Crystal, Space group, System, Method, Lowest zone-centre optic mode frequency (negative when imaginary) [cm⁻¹]
NiCuAg3, "Cm, No. 8", -, GGA-PBEsol, 106.8
Ba2IrCu, "R3m, No. 160", at p = 1 GPa, PET-OMAD-S (machine-learned potential), 73.68